When Sc$_2$B$_3$C (Pmm2, #25) is calculated with r2SCAN meta-GGA, the shortest B–C distance is 1.70 Å, the nearest-neighbour spacing d(B–B) is 1.76 Å and the shortest Sc–B distance is 2.47 Å. When Zn$_6$Au$_5$ (Immm, #71) is calculated with r2SCAN meta-GGA, the mean ε2 over 800–2500 nm (interband only, no Drude term) is 49.